First-principles data

monoclinic Br<sub>2</sub>CsFSn (P2<sub>1</sub>/m, #11), 3 GPa
functional: LDA
volume: 25 Å³ per atom

In2GaAlSb3As (P1)
functional: MACE-MPA-0 (machine-learned potential)
volume: 31 Å³ per atom

cubic CoGeMn<sub>2</sub> (F-43m, #216), -1% (001) biaxial strain
functional: HSE06
remark: doubtful: the run may have ended in a false, metastable or unconverged electronic or spin state
volume: 13 Å³ per atom

monoclinic AgAsKRb (P2<sub>1</sub>/m, #11)
functional: HSE06
volume: 32 Å³ per atom

tetragonal CoCu<sub>4</sub>Ni (P4/mmm, #123)
functional: MACE-MPA-0 (machine-learned potential)
volume: 12 Å³ per atom

trigonal Cd<sub>5</sub>S<sub>4</sub>Te (P3m1, #156)
functional: r²SCAN
remark: doubtful: two programs disagree under PBEsol
volume: 27 Å³ per atom

Ga2AlP2N (I-4m2)
functional: r²SCAN
volume: 17 Å³ per atom

monoclinic Al<sub>2</sub>ClCuSe<sub>3</sub> (Cm, #8)
functional: PBEsol
volume: 24 Å³ per atom

monoclinic Ir<sub>2</sub>SSe<sub>5</sub>Zr (Cm, #8), 4.5 GPa
functional: rVV10
volume: 20 Å³ per atom

hexagonal AsCuZn (P6<sub>3</sub>mc, #186), +0.8% (11-20) biaxial strain
functional: LDA
volume: 17 Å³ per atom

tetragonal FePd<sub>5</sub>V<sub>2</sub> (I4/mmm, #139)
functional: BEEF-vdW
volume: 15 Å³ per atom

rhombohedral O<sub>6</sub>Pb<sub>2</sub>TaZr (R3m, #160)
functional: rSCAN
volume: 14 Å³ per atom

cubic Cu<sub>4</sub>HfZn (F-43m, #216)
functional: PET-OMat-S (machine-learned potential)
volume: 14 Å³ per atom

monoclinic CoCuTa<sub>10</sub> (C2/m, #12)
functional: HSE06
volume: 17 Å³ per atom

orthorhombic BaMnNiSb<sub>2</sub> (F222, #22)
functional: SevenNet-l3i5 (machine-learned potential)
volume: 25 Å³ per atom

monoclinic AuO<sub>2</sub>Sr (C2/m, #12)
functional: HSE06
volume: 16 Å³ per atom

rhombohedral Mg<sub>5</sub>Se<sub>4</sub>Te (R3m, #160)
functional: r2SCAN+rVV10
volume: 27 Å³ per atom

Zr4GaGeC2 (P-6m2)
functional: MS-B86bl
volume: 17 Å³ per atom

rhombohedral AsCl<sub>6</sub>K<sub>2</sub>Tl (R3, #146)
functional: MACE-MPA-0 (machine-learned potential)
volume: 33 Å³ per atom

monoclinic BrGaI<sub>2</sub> (C2/m, #12), 1.5 GPa
functional: r2SCAN+D3(BJ)
volume: 36 Å³ per atom

tetragonal Ag<sub>2</sub>PbTe<sub>4</sub>Zn (I-4, #82)
functional: r²SCAN
volume: 33 Å³ per atom

rhombohedral HI<sub>2</sub>K (R-3m, #166)
functional: WC
volume: 46 Å³ per atom

monoclinic Ge<sub>2</sub>Si<sub>3</sub>Sn<sub>3</sub> (Cm, #8)
functional: PET-OMat-S (machine-learned potential)
volume: 27 Å³ per atom

hcp Ar (P63/mmc)
functional: PET-OMat-S+D3(BJ) (machine-learned potential)
volume: 39 Å³ per atom